Simulation summary

SevenNet-l3i5 (machine-learned potential) gives Ni substituting for Zn in zinc-blende ZnS (F-43m) (1 in 16) a ΔE_sub of 1.65 eV.

vdW-DF2 gives a zirconium dopant on a scandium site (Zr_Sc) (14-fold site) in Mg5Sc3 (Cmmm) (1 out of 12) (remark: doubtful: it includes the strain energy of another functional's geometry) a ΔE_sub of 0.23 eV.